DFT results

vdW-DF-cx predicts that Cu2SiTe2S in Cm has a density of states within about 0.4 eV of the Fermi level of 0.273 states/eV per atom. r2SCAN predicts that tetragonal Ir4PdAuZn6 in I4/mmm has a density of states within about 0.4 eV of the Fermi level of 0.429 states/eV per atom.